Simulation summary

r2SCAN+rVV10 run on amorphous SiO₂ bearing 4.1 OH per nm², with adsorbed CF, molecular adsorption, coverage 0.69 nm⁻² (remark: one small patch, and a learned potential made the glass; the surface is metastable, as it has a lower form; at best metastable, as a reacted form is lower in r2SCAN+rVV10) finished: shortest nonbonded distance from adsorbate C to surface O = 2.15 Å, largest change in C-F bond length on adsorption = 0.006 Å